DFT results

Ba2La2Se5 (Cmce); r2SCAN+rVV10; energy of formation -2.38 eV per atom